Calculated properties

According to HSE06, V_O + S near the interface of a-HfO2 on a-In2O3 (within non-crystalline HfO2, 2.0 Å from interface no. 1) (remark: one site in one model; shallow levels aren't counted; includes a wider rearrangement of the stack) has a stable charge state q at E_F = E_V (amorphous In2O3) of 4 e and a q(E_F = E_CBM), a-In2O3 of 2 e.